SrCaPd2O6 (space group Amm2)
functional: PBEsol
remark: doubtful
static k value: 16.0

SrNbNO2 (space group P4mm), +1.5% shear strain between [100] and [001]
functional: r2SCAN
static k value: 23.4